Computed values

PBE0-D3(BJ) predicts that the gas-phase reaction AlMe2(SiMe3) → AlMe2 + SiMe3 has an initial-state Al-Si bond length for the ligand that is lost of 2.473 Å, an overall Wiberg-Mayer bond order between the leaving ligand and the rest of the complex of 0.90, an inverse compliance constant of the breaking bond of 124 N/m, a Bader charge of the leaving ligand in the reactant of -0.63 e and an electronic dissociation energy to unrelaxed fragments of 282 kJ mol⁻¹.